Calculated properties

* gas-phase ion-pair formation e⁻ + InH(NMe2) → InH⁻ + NMe2⁺ (rearranged) + e⁻: CCSD(T)//ωB97X-D3(BJ) (remark: not checked against measurements) thermodynamic energy threshold E_thr at 0 K 6.54 eV
* MgO, Co dopant on a Mg site (Co_Mg), net spin 2 μB at charge +1 and 3 μB at charge 0, in a metastable form at charge +1: HSE06 (remark: a lower electronic state was found; such values missed their lab check) emission FWHM at 0 K for electron capture in charge state +1 0.81 eV
* an O vacancy with added N near the interface of Al2O3 on Al0.25Ga0.75N(0001), 0.8 Å into the amorphous Al2O3 from interface 1, the Ga face, (0001), of Al0.25Ga0.75N against Al2O3: HSE06 (remark: one site in one model; this method missed its lab check) E(+1/0) − E_V, with E_V of Al₀.₂₅Ga₀.₇₅N 1.34 eV, E(0/-1) − E_V, with E_V of Al₀.₂₅Ga₀.₇₅N 2.44 eV
* monoclinic ZrO2 (P21/c), Ca on Zr's site next to Nb on Zr's site, charge -1, atom: Nb with 7 O at 1.85 to 2.27 Å, part of the defect: r2SCAN net Bader charge on Nb in the ground state 2.80 e